Computed values

| Compound | Symmetry | System | Functional | Remark | Substitution energy E_sub [eV] |
|---|---|---|---|---|---|
| Ba4SiCl4 | C2/m, no. 12 | La at the Ba position (LaBa) (next to 4 Cl and 2 Si), 1 in 12 | GGA-PBEsol | doubtful | 0.3 |
| CoPdSi | P4/nmm, no. 129 | Ge at the Si position (GeSi), 1 in 8 | MS1 | doubtful: it includes the strain energy of another functional's geometry | 0.4 |
| copper thiophosphate | Pmn21, no. 31 | Pd at the Cu position (PdCu) (site 1 of 2), 1 in 12 | HSE | doubtful: it includes the strain energy of another functional's geometry | 0.8 |
| digallium pentatelluride | I4/m, no. 87 | Sn at the Te position (SnTe) (4-fold site), 1 in 20 | r²SCAN+rVV10 | - | -0.2 |
| Mg4Zn3 | P6/mmm, no. 191 | Cd at the Mg position (CdMg) (14-fold site), 1 in 24 | GGA-PBEsol | - | 0.0 |
| Ba3ZnN2O | P4/mmm, no. 123 | P at the N position (PN), 1 in 8 | GGA-PBEsol | - | -0.2 |
| Hf5Zr2N2 | C2/m, no. 12 | C at the N position (CN), 1 in 8 | HSE | doubtful: it includes the strain energy of another functional's geometry | 1.7 |
| Ta3MoAs4P4 | Cm, no. 8 | W at the Ta position (WTa) (next to 5 As, 3 P and 3 Ta), 1 in 9 | GGA-PBEsol | - | 1.1 |
| BaMgCu2 | R-3m | Pb substituting for Mg, 1 in 8 | optB88-vdW | doubtful: it includes the strain energy of another functional's geometry | 0.2 |
| SrNi4In2 | I4/mcm, no. 140 | Sn at the In position (SnIn), 1 in 8 | r²SCAN | - | -0.3 |
| CaSc2O4 | Cmcm | Cd substituting for Ca, 1 in 6 | HSE | doubtful: it includes the strain energy of another functional's geometry | 4.3 |
| ordered Sc0.5Al0.5N | P3m1, no. 156 | In at the Al position (InAl) (site 1 of 2), 1 in 8 | r²SCAN | - | 2.9 |
| Ga2Al4N5As | Cm, no. 8 | S at the N position (SN) (site 2 of 5), 1 in 10 | r²SCAN | doubtful | 1.1 |
| cadmium selenide | Fm-3m, no. 225 | Ag at the Cd position (AgCd), 1 in 16 | r²SCAN | - | 1.5 |
| BaAg2Bi2 | P-1, no. 2 | Pb at the Ag position (PbAg) (6-fold site), 1 in 12 | r²SCAN+rVV10+SOC | doubtful: it includes the strain energy of another functional's geometry | 0.5 |
| Ca2MgSe3 | Immm, no. 71 | P at the Se position (PSe) (site 2 of 2), 1 in 15 | LDA | doubtful: it includes the strain energy of another functional's geometry | 2.9 |
| SrMg2PtSi | I4mm, no. 107 | Au at the Pt position (AuPt), 1 in 5 | PET-OMat-S (machine-learned potential) | - | 0.5 |
| Mg3Au | P63cm | In substituting for Au, 1 in 6 | r²SCAN | - | 1.3 |
| ScRhCu2 | P4/mmm, no. 123 | Mn at the Rh position (MnRh), 1 in 8 | r²SCAN+rVV10 | - | 2.0 |
| Y2IrGa3 | P63/mmc, no. 194 | Al at the Ga position (AlGa), 1 in 18 | r²SCAN+D3(BJ)-ATM+SOC | doubtful: it includes the strain energy of another functional's geometry | -0.1 |
| LaAg9Zn3 | P-1 | Pb substituting for Ag (10-fold site), 1 in 18 | LDA | doubtful: it includes the strain energy of another functional's geometry | 0.5 |
| Ba2ZnNAs | P21/m, no. 11 | In at the Zn position (InZn), 1 in 8 | r²SCAN | - | 0.9 |
| Ba2ZrSnO6 | I4/mmm | S substituting for O, 1 in 18 | mBEEF | doubtful: it includes the strain energy of another functional's geometry | 3.9 |
| KNaLaNbO5 | P4/nmm, no. 129 | Hf at the Nb position (HfNb), 1 in 4 | PET-OMat-S (machine-learned potential) | - | -0.3 |